The point defect Mn(Ag) in Ba2RhAgN (barium rhodium silver nitride) (#123) (substituted fraction x = 1/6) was studied in PBEsol, where its density of states within about 0.4 eV of the Fermi level equals 0.499 states/eV per atom, its spin polarisation near the Fermi level equals -20.07 %, its net spin moment of the cell equals 4.32 μB and its largest spin moment on one atom equals 4.351 μB.
Within WC, intermetallic Hf4Al3 (#191) (biaxially strained by +3% in the (0001) plane) is found to have a density of states within about 0.4 eV of the Fermi level of 0.511 states/eV per atom.
ZrTiV2Si8 (P1) was studied in r²SCAN, where its density of states within about 0.4 eV of the Fermi level equals 0.441 states/eV per atom.
Within PBEsol, a neutral Hf vacancy in Hf3RhCoCuAl3 (P-6) (27-atom cell) is found to have a density of states within about 0.4 eV of the Fermi level of 0.539 states/eV per atom.
Within r2SCAN+D3(BJ)-ATM, a neutral In vacancy in Sc2InS4 (I41/amd) (28-atom cell) is found to have a density of states within about 0.4 eV of the Fermi level of 0.182 states/eV per atom.
The point defect Bi(W) (site 2 of 3) in TaW3Se6Te2 (#25) (substituted fraction x = 1/6) was studied in HSE06, where its density of states within about 0.4 eV of the Fermi level equals 0.300 states/eV per atom.
Ta4GaSe4S4 (F-43m) was studied in PBEsol, where its density of states within about 0.4 eV of the Fermi level equals 0.517 states/eV per atom and its highest zone-centre vibration of the computed cell equals 403.5 cm⁻¹.
intermetallic MgLaPt4Al2 (#166) was studied in HSE06, where its density of states within about 0.4 eV of the Fermi level equals 0.323 states/eV per atom.
intermetallic Zr6MnBi2 (#189) was studied in LDA, where its density of states within about 0.4 eV of the Fermi level equals 0.980 states/eV per atom, its spin polarisation near the Fermi level equals -0.24 % and its largest spin moment on one atom equals 0.523 μB.
Within SOGGA, the point defect In(Mg) (next to 2 Ag, 9 Mg and 3 Rh) in intermetallic Mg3RhAg (#15) (substituted fraction x = 1/18) is found to have a density of states within about 0.4 eV of the Fermi level of 0.394 states/eV per atom.
A neutral Al-on-La antisite in La2Pd4InAl3 (C222) (30-atom cell) was studied in r²SCAN, where its density of states within about 0.4 eV of the Fermi level equals 0.568 states/eV per atom.
La2RuNi3As4 (C222) was studied in PBEsol, where its density of states within about 0.4 eV of the Fermi level equals 0.560 states/eV per atom.
Within HSE06, the neutral point defect V(Ge) (next to 5 Ge, 2 Nb and 3 Ti) in Ti3NbGe5Si3 (#3) (36 atoms per supercell) is found to have a density of states within about 0.4 eV of the Fermi level of 0.306 states/eV per atom.
The point defect Sb(Pt) in L12 Fe3Pt (substituted fraction x = 1/8) was studied in BEEF-vdW, where its density of states within about 0.4 eV of the Fermi level equals 1.075 states/eV per atom, its spin polarisation near the Fermi level equals -42.84 % and its largest spin moment on one atom equals 2.602 μB.
Within HISS, the neutral point defect Zr(Nb) in Zr2TiNbN4 (zirconium titanium niobium nitride) (#187) (72 atoms per supercell) is found to have a density of states within about 0.4 eV of the Fermi level of 0.285 states/eV per atom.
A neutral Pt vacancy (site 3 of 4) in Mg2Pt9Sn (P4/mmm) (24-atom cell) was studied in SCAN, where its density of states within about 0.4 eV of the Fermi level equals 0.640 states/eV per atom.